First-principles data

* H adsorbed on clean AlN(10-10), coverage 19.4 nm⁻², 0.93 nm² surface cell: rev-vdW-DF2//r2SCAN+rVV10 (remark: a rebuilt layer, which a real surface needn't reach) vacuum level shift relative to the unmodified surface, referenced to the electrostatic potential deep in the slab 1.09 eV
* initially bare amorphous HfO2, after replacing 5.0 O per nm² by S, 1.20 nm² cell: HSE06//r2SCAN+rVV10 (remark: a rebuilt layer, which a real surface needn't reach; one patch of a glass that a learned potential made) vacuum level shift relative to the unmodified surface, referenced to the electrostatic potential deep in the slab 0.93 eV
* (0001) surface of α-Al2O3 with 2.9 HCl per nm² adsorbed on the clean surface, 1.37 nm² surface cell: rev-vdW-DF2//r2SCAN+rVV10 vacuum level shift relative to the unmodified surface, referenced to the electrostatic potential deep in the slab 1.92 eV
* mono-H-terminated Si(100)-(2×1) (one H bonded to each dimer atom) following adsorption of 2.5 HCl per nm², 1.18 nm² surface cell: RPBE//r2SCAN+rVV10 (remark: a rebuilt layer, which a real surface needn't reach; r2SCAN+rVV10 missed its lab check on level shifts) vacuum level shift relative to the unmodified surface, referenced to the electrostatic potential deep in the slab 0.36 eV
* Cl-substituted, OH-terminated amorphous SiO2 (rearranged, 0.7 OH nm⁻² replaced), 1.45 nm² surface cell: rev-vdW-DF2//r2SCAN+rVV10 (remark: one patch of a glass that a learned potential made) vacuum level shift relative to the unmodified surface, referenced to the electrostatic potential deep in the slab 0.10 eV